DFT results

| compound | symmetry | case | functional | result | measured |
|---|---|---|---|---|---|
| TlBiF₆ | R3̄m | - | MS0 | calculated smallest direct gap 2.308 eV | - |
| GaAl₂P₂Sb | I4̄m2 | -1.2% uniaxial strain along [001] | DD-RSH-CAM | calculated smallest direct gap 1.728 eV | - |
| InSbS3 | Cmc21 | +2.4% uniaxial strain along [010] | HSE06+D3(BJ) | calculated smallest direct gap 1.779 eV; energy relative to the unstrained cell 1.801 meV/atom; uniaxial stress, positive in tension 0.999 GPa | - |
| ordered In₀.₅Al₀.₅N | P3m1 | -1.6% uniaxial strain along [1-100] | hybrid DFT (HSE06) | calculated smallest direct gap 2.022 eV | In0.5Al0.5N (alloy, wurtzite, P63mc): optical gap 2.56 eV (film, sputtered on sapphire, degenerate n-type 10^20-10^21 cm-3, Burstein-Moss shifted) |
| ordered Hg₀.₂₅Mg₀.₇₅S | R3m | - | hybrid DFT (HSE06) | calculated smallest direct gap 2.243 eV | - |
| CdBeSe₂ | I4̄2d | - | r2SCANh | calculated smallest direct gap 2.874 eV | - |
| pyrite-type ruthenium ditelluride | - | - | EV93 | calculated smallest direct gap 0.508 eV | - |
| silicon carbide | P6̄m2 | - | r2SCAN0 | calculated smallest direct gap 3.690 eV | SiC (cubic, F-43m): smallest direct gap 6.0 eV (300 K) |
| BaCuBSe₃ | C2/m | at 6 GPa | DD-RSH-CAM | calculated smallest direct gap 1.669 eV | - |
| Li₅H₄F | R3̄m | - | DFT (r2SCAN) | calculated smallest direct gap 4.309 eV | - |
| yttrium oxyselenide | P3̄m1 | +2.4% biaxial strain in the (0001) plane | EV93 | calculated smallest direct gap 3.263 eV | - |
| Zn2STe | P3m1 | +1.5% uniaxial strain along [0001] | sX-LDA | calculated smallest direct gap 0.869 eV | - |